Computed values

r²SCAN run on L1₁-ordered PtCu, Pt_Cu⁰, 32-atom simulation cell finished: density of states within about 0.4 eV of the Fermi level = 0.530 states/eV per atom
PW91 run on WReO6 (P4/mmm), neutral W-on-Re antisite, 32-atom cell, from the pure elements (remark: doubtful: it includes the strain energy of another functional's geometry) finished: defect formation energy = -1.91 eV
DFT-LDA run on rock-salt aluminum arsenide, Se_As, 1 out of 27 (remark: doubtful) finished: density of states within about 0.4 eV of the Fermi level = 0.326 states/eV per atom
SevenNet-l3i5 (machine-learned potential) run on HfZr2TiO8 (P2, no. 3), S_O (site 2 of 4), 1 out of 32 finished: substitution energy = 4.25 eV
PET-MAD-S 1.6 (machine-learned potential) run on LaIrSi3 (I4mm, no. 107), V_La⁰, 25-atom cell, μi = μi(pure element) finished: defect formation energy = 4.39 eV
GGA-PBEsol run on Nb3VSe8 (P3m1, no. 156), neutral vanadium-on-niobium antisite (site 3 of 3), 36-atom cell, μi = μi(pure element) (remark: doubtful: it includes the strain energy of another functional's geometry) finished: defect formation energy = 0.72 eV
EAM (force field) run on CoPdNi2 (C2/m, no. 12) finished: shear modulus (Hill average) = 57.28 GPa, Young's modulus (Hill average) = 153.4 GPa, Poisson's ratio (Hill average) = 0.339, longitudinal speed of sound in a polycrystal = 4.929 km/s, transverse speed of sound in a polycrystal = 2.433 km/s, elastic Debye temperature = 353.9 K
DFT-LDA run on MoSSe (Pm, no. 6), 2D sheet, 2 ML (remark: doubtful) finished: electron affinity = 4.58 eV
GGA-PBE run on brookite TiO2 (Pbca), (010) surface, 13.9 Å film finished: surface energy = 0.82 J/m² [experiment: TiO2 (brookite, Pbca): mean surface energy 1 J/m² (calorimetry)]
DFT-LDA run on MgCr2S4 (Fd-3m), Pd substituting for Cr, 25% Pd (remark: doubtful: the moment doesn't fit the electron count, so bands are partly filled on this k-mesh) finished: net spin moment of the cell = 8.392 μB, largest spin moment on one atom = 2.646 μB
MACE-MPA-0+D3(BJ) (machine-learned potential) run on Lu2SO2 (Ima2) finished: elastic Debye temperature = 337.0 K
revPBE+D3 run on GaAlP2 (P3m1), (11-20) surface, 7.8 Å film finished: ionization potential = 5.65 eV
r²SCAN run on sodium niobate (NaNbO3) (R3c, no. 161) finished: mean electronic relative permittivity = 4.773, long-wavelength refractive index (mean over directions) = 2.185, birefringence (extraordinary less ordinary index) = -0.080
GGA-PBE run on Be6MnFeCo2Zn6 (I-42m) finished: net moment = 0.24 μB per atom
PET-MAD-S 1.6 (machine-learned potential) run on Ga2Al2N3As (Cm, no. 8), N_i⁰, 32-atom cell, μi = μi(pure element) finished: defect formation energy = 2.10 eV
r²SCAN run on Bi2Sb2SeSTe4 (Cm) finished: mean distance from Se to its 3 nearest neighbours = 3.002 Å, mean distance from S to its 3 nearest neighbours = 2.743 Å